Task: estimate the optB88-vdW result for Ag6InAu [P4/mmm] (remark: doubtful: it includes the strain energy of another functional's geometry).
Answer: Ag3In–Ag3Au mixing energy (Pm-3m endmembers as reference) -3.986 meV per atom